First-principles data

Task: estimate the r2SCAN ΔSCF on r2SCAN+rVV10 geometries result for a surface Ru atom (bonded to H, 6 Al and 4 Ru, and to C and Al of the adsorbate; 0.2 Å above the adsorbate-free surface's top heavy atom) beside intact adsorbed AlEt3 on clean RuAl(110) (coverage 1.00 per nm²) (remark: its lab check passed, but had no case like this; its calibration, in a metal, may not carry over).
Answer: core-level Ru 3d5/2 binding energy (from the Fermi level, calibrated to one measured line) 278.84 eV

Q: What does r2SCAN ΔSCF on r2SCAN+rVV10 geometries give for a surface Ru atom (bonded to 9 Ru, and to Ti of the adsorbate; level with the adsorbate-free surface's top heavy atom; one of 2 alike) beside the adsorbed product of the step TiCl2* → TiCl* + Cl* (earlier: TiCl4 dissociates at its bond to Cl, then the fragment gives Cl to the face) on clean Ru(0001) (coverage 0.99 per nm²) (remark: its lab check passed, but had no case like this; the product may have lower forms)?
A: The core-level Ru 3d5/2 binding energy (from the Fermi level, calibrated to one measured line) is 279.54 eV, the core-level Ru 3d5/2 binding-energy shift (relative to the substrate's own line) is -0.46 eV, the initial-state part of the Ru 3d5/2 shift (relative to the substrate's own line) is -0.53 eV and the final-state (screening) part of the Ru 3d5/2 shift (relative to the substrate's own line) is 0.07 eV.